Calculated properties

r2SCAN+rVV10 run on diamond(100)-(2×1), with one H on each dimer atom, after replacing 15.8 H per nm² by Br, removal of one surface atom as CBr4(g), 1.01 nm² surface cell (remark: not checked against measurements; a rebuilt layer, which a real surface needn't reach; an upper bound) finished: ΔE_removal at the most favorable site found, with any ligands drawn from the surface = 2.42 eV
RPBE//r2SCAN+rVV10 run on SrO-terminated tetragonal SrTiO3 (001), bare before modification, with 7.4 O/nm² substituted by 2 Cl each, removal of one surface atom as SrCl2(g), 1.21 nm² surface cell (remark: not checked against measurements; a rebuilt layer, which a real surface needn't reach; an upper bound) finished: ΔE_removal at the most favorable site found, with any ligands drawn from the surface = 2.89 eV
r2SCAN+rVV10 run on hydroxylated α-Al2O3(1-102), with 4.1 terminal OH and 4.1 bridging OH per nm², after adsorbing 3.3 HCl per nm², removal of one surface atom as H2O(g), 1.22 nm² cell (remark: not checked against measurements; an upper bound; the starting surface has a lower form) finished: ΔE_removal at the most favorable site found, with any ligands drawn from the surface = 1.68 eV
RPBE//r2SCAN+rVV10 run on Ru(10-10) surface carrying 4.4 adsorbed fluorine atoms per nm², with no termination before adsorption, removal of one surface atom as Ru(g), 0.92 nm² surface cell (remark: not checked against measurements; an upper bound; its electronic state is in doubt; r2SCAN+rVV10's magnetism here may be an artefact) finished: ΔE_removal at the most favorable site found, with any ligands drawn from the surface = 6.72 eV
r2SCAN+rVV10 run on GaN (10-10) slab with every top Ga bonded to one OH and every top N to one H, plus 1.0 adsorbed HCl per nm², removal of one surface atom as NH3(g), 0.99 nm² surface cell (remark: not checked against measurements; a rebuilt layer, which a real surface needn't reach; an upper bound) finished: ΔE_removal at the most favorable site found, with any ligands drawn from the surface = 0.53 eV
rev-vdW-DF2//r2SCAN+rVV10 run on H-passivated 4H-SiC(0001), one H per surface Si, after H→Cl exchange of 12.2 atoms per nm², removal of one surface atom as SiCl4(g), 0.98 nm² surface cell (remark: not checked against measurements; a rebuilt layer, which a real surface needn't reach; an upper bound; on the hexagonally stacked one of this polytype's two terraces) finished: ΔE_removal at the most favorable site found, with any ligands drawn from the surface = 5.97 eV
r2SCAN+rVV10 run on Cl-adsorbed Si(111) (θ = 15.6 Cl/nm², clean starting surface: 2×2 with adatoms and rest atoms), removal of one surface atom as SiCl3(g), 1.53 nm² surface cell (remark: not checked against measurements; a rebuilt layer, which a real surface needn't reach; an upper bound) finished: ΔE_removal at the most favorable site found, with any ligands drawn from the surface = 2.07 eV
r2SCAN+rVV10 run on W(110) surface carrying 10.6 adsorbed bromine atoms per nm², with no termination before adsorption, removal of one surface atom as WBr5(g), 0.85 nm² surface cell (remark: not checked against measurements; an upper bound) finished: ΔE_removal at the most favorable site found, with any ligands drawn from the surface = 5.85 eV